DFT results

r²SCAN+rVV10 gives the etch step (*Si)2(*SiF)SiF + F2(g) → (*Si)2SiF2 + *SiF2 (F2 breaking the Si-Si dimer bond; biaxially strained by -2%) on silicon (100) surface in the 2×1 reconstruction with one fluorine atom at each end of every dimer (1.14 nm² cell) a change in outward dipole moment per cell after the reaction step and removal of any gaseous product, relative to the surface before the step of -0.02 e Å.